DFT results

Task: estimate the derived from G0W0 from r²SCAN (with r²SCAN's spin-orbit coupling added) result for BiSBr [C2/m].
Answer: computed distance of the quasiparticle gap (G₀W₀ with SOC) from 2.3 eV 0.32 eV